Computed values

When Ni3Sn2Sb2(001) surface (C2/m) (5.2 Å thick film) is calculated with DFT-PBE, the specific surface energy is 0.60 J/m².
We ran HSE06@PBE on Ge3Si(10-10) surface (P6_3mc) (hydrogen-terminated film, 13.9 Å thick) and found that its VBM depth below vacuum is 4.70 eV.
We ran DFT-r2SCAN on Cd substituting for Ga in Sc2InGaO6 (R3) (1 in 4) and found that its net spin magnetisation per cell is 1 μ_B and its max. atomic spin moment ms is 0.120 μ_B.
When the (11-20) surface of MgGeN2 (P3m1) (6.4 Å film) is calculated with DFT-PBEsol, the EA is 4.04 eV.